Computed values

DFT-HSE06 gives the (Ga_Al–Li_Al) defect complex in 2H-AlN (charge 0, spin 1, about Cs symmetry, nucleus: Li with 4 N at 1.90 to 2.27 Å, part of the defect, 2.21 Å from the atom with the most spin) a contact hyperfine coupling to the lithium-7 nucleus of -7.91 MHz, a ⁷Li dipolar hyperfine coupling T (A∥ = a_iso + 2T) of -1.52 MHz, a ⁷Li quadrupolar coupling constant CQ of 0.43 MHz, an asymmetry parameter η of 0.38, an atomic spin population (Voronoi partitioning) of 0.062 electrons and a s-projected spin magnetization within the atom's PAW sphere of -0.002 electrons.
DFT-r2SCAN gives an O atom (bonded to 1 In and 2 Ga; 3.18 Å from the defect) at an O vacancy holding one H (charge +1; as H on metal; the missing O was bonded to 1 In and 2 Zn; nearest metals Zn at 1.9 Å, Zn at 2.0 Å, In at 2.1 Å, In at 3.3 Å and Ga at 3.4 Å) in a-In–Ga–Zn–O with cation ratio In:Ga:Zn = 3:1:2 (remark: such values missed their lab check; a learned potential made the glass) a ¹⁷O quadrupole coupling constant (C_Q) of 5.17 MHz and an electric field gradient asymmetry parameter of 0.27.
r2SCAN molecular dynamics gives the recoil ejection of SiCl from the surface of Si(100)-(2×1), with one OH and one H on each dimer, and every OH on the same side of the row, then modified (OH replaced by Cl: 0.8 per nm²) (kick along the outward normal to the group SiCl as a whole, which has 3 Si-Si bonds to the surface and whose Si lies 2.10 Å below the highest atom, 1.18 nm² cell at 0 K, one trajectory after a recoil of 10.16 eV) a potential energy change at 112.3 fs of 7.73 eV and a potential energy change at 146.8 fs of 8.00 eV.
rev-vdW-DF2 gives the reaction CoCp(CO)2* → Co(cyclo[CCHCHCHCH])(CO)2* + H* on Co/Si-terminated CoSi2(110) (remark: it probably has a faster way to split) a dTS(C-H), breaking bond of 1.58 Å, a transition-state imaginary-mode wavenumber with immobile slab atoms, sign dropped of 1099 cm⁻¹, a net adsorbate charge at the transition state from Bader analysis of -1.12 e and a ZPE correction to the forward barrier of -0.20 eV.
rev-vdW-DF2 predicts that the band of the C-H stretch of CH2 bonded to C and N (the higher in wavenumber of 2 such; one mode per cell) at the reacting site after the step O-H* + SiMe3(NEt2) → O-SiMe2(NEt2)* + CH4 on hydroxylated α-cristobalite SiO2(101) (single silanols, 4.9 OH/nm²) (1.6 nm² cell) (remark: such values missed their lab check in r2SCAN+rVV10; the product may have lower forms) has a harmonic wavenumber of 2984 cm⁻¹.
ωB97M-V//r2SCAN+rVV10 predicts that CF(ads) on bare monoclinic-phase ZrO2(-111) (coverage 0.75 per nm², reacted: split into C (on O and Zr) and F (on Zr), 1 C-F bond opened) (remark: not checked against measurements; other products may be lower) has a ΔE_ads, reactive, from the gas phase (exothermic < 0) of -3.88 eV.
G0W0@ωB97X-D3(BJ)//ωB97X-D3(BJ) gives gaseous WCl5(NHMe) (name: pentachloro(methylamido)tungsten) (remark: not checked against measurements) a BE of occupied level 1 (levels counted from the highest, degeneracies grouped) of 10.3 eV, a BE of occupied level 2 (levels counted from the highest, degeneracies grouped) of 10.8 eV, a BE of occupied level 3 (levels counted from the highest, degeneracies grouped) of 10.8 eV, a BE of occupied level 4 (levels counted from the highest, degeneracies grouped) of 11.1 eV, a BE of occupied level 5 (levels counted from the highest, degeneracies grouped) of 11.4 eV and a BE of occupied level 6 (levels counted from the highest, degeneracies grouped) of 11.8 eV.
DFT-PBEsol predicts that randomly placed Ni atoms on Al sites in Ni3Al [Pm-3m] (12.0 per 100 lattice sites, or 48% of the Al sites, begun with parallel moments) (remark: any ferromagnetism of this host is weak, and may not be real) has an electronic density of states at the Fermi energy, N(EF) of 1.4 states/(eV atom).
PBE0-D3(BJ)//ωB97X-D3(BJ) predicts that the gas-phase dissociation NiF(iPr-amd) → NiF + iPr-amd (iPr-amd: N,N'-diisopropylacetamidinato) (remark: not checked against measurements) has an energy required to break the bond at T = 0 K of 3.98 eV.
DFT-r2SCAN predicts that a Zn atom (bonded to 4 O; 3.43 Å from the defect) at an O vacancy holding one H (charge -1; as H on metal; the missing O was bonded to 2 In and 2 Zn; nearest metals Zn at 1.8 Å, In at 2.3 Å, In at 2.4 Å, Zn at 2.7 Å and Zn at 3.6 Å) in amorphous In-Zn oxide (In:Zn = 1:5) (remark: not checked against measurements; a learned potential made the glass; it may ionize in a larger cell; metals trap two of the electrons, and in HSE06 such forms are almost never as stable as charge +1; without the cell's charged background, about 0.2 eV higher per unit of positive charge; with the core hole its sign may differ) has a Zn 1s XPS binding energy shift (initial-state approximation) referenced to the mean of all Zn sites in the defect-free film of -0.18 eV and a defect-induced initial-state shift in the Zn 1s binding energy of the same atom of 0.01 eV.
r2SCAN+rVV10 gives an MFM capacitor at V = 0 (film: Pca21 Hf0.5Zr0.5O2 (001), both electrodes: Cu (111)) (8 cation planes thick, ordered alloy, fcc Cu strained to fit the film, abrupt single-domain model, polarization counted from cubic fluorite, polarized from bottom to top, with one O moved from the film's outermost layer into the electrode at the top interface, one per 79 Å², neutral cell, planes counted from the interface that the polarization points away from) (remark: not checked against measurements) an electronic density of states D(EF) in cation layer 7 of 0.0055 per eV per cation and an electronic density of states D(EF) in cation layer 8 of 0.11 per eV per cation.
harmonic transition-state theory on optB88-vdW//rev-vdW-DF2 predicts that breakdown of CC(O)O already adsorbed on rhodium (100) into CO2* and adsorbed C (remark: the same calculation in rev-vdW-DF2 missed its lab check on barriers) has a decadic logarithm of the forward rate coefficient in s⁻¹ at 200 °C of 10.0, a decadic logarithm of the forward rate coefficient in s⁻¹ at 300 °C of 10.7, a decadic logarithm of the forward rate coefficient in s⁻¹ at 400 °C of 11.1 and a base-10 logarithm of the per-site reverse rate constant in s⁻¹ at 300 °C and unit coverages of 3.4.